{"compound": "rutile VO₂", "system": "(001)-oriented surface, 4.3 Å thick layer", "method": "DFT-PBE", "mean nearest-neighbour distance [Å]": 1.817, "film thickness (nucleus to nucleus) [Å]": 2.766, "shortest interatomic distance d_min [Å]": 1.806}
{"compound": "Sn₄Ge₃", "space_group": "C2/m, #12", "system": "(110)-oriented surface, 8.0 Å thick layer", "method": "DFT-PBEsol", "mean nearest-neighbour distance [Å]": 2.786, "film thickness (nucleus to nucleus) [Å]": 6.444, "shortest interatomic distance d_min [Å]": 2.667}